Computed values

Calculations on interstitial Ar in ZrO2 (space group Pca21) with hybrid DFT (HSE06) (remark: the carriers may be the host's own; a lower state may be missing; the host's gap may be too narrow; the guest may have taken a host atom's site; this method missed its lab check) yield a transition level above valence band (+2/0) of 1.77 eV and a transition level below conduction band (+2/0) of 3.76 eV.

With hybrid DFT (HSE06), we obtain for a Ni_{Si} center in 4H-carborundum (Si_h site, net magnetic moment 1 μB when the charge is +1 and 2 μB when it is 0) (remark: such values missed their lab check) an emission width at 0 K (electron capture at charge +1) of 0.35 eV.

Calculations on gaseous WFCl (name: chlorofluorotungsten) with ωB97M-V without VV10//ωB97X-D3(BJ) (remark: a ground state's spin is unsure) yield a dipole moment of 0.62 D.

Calculations on the gas-phase dissociation Sn(allyl)Me3⁺ → Sn(allyl)Me2⁺ + CH3 with ωB97M-V//ωB97X-D3(BJ) (remark: not checked against measurements) yield a dissociation energy at 0 K of 1.45 eV.